Simulation summary

formula; space group; functional; ΘD (elastic) [K]
Sc₂SbTe; No. 166; GGA-PBEsol; 295.6
K₂AgAuZrTe₄; No. 21; HSE06; 110.0
Sr₂SiGeS₆; No. 225; r²SCAN; 383.7
Ta₅Mo; No. 65; GGA-PBEsol; 263.0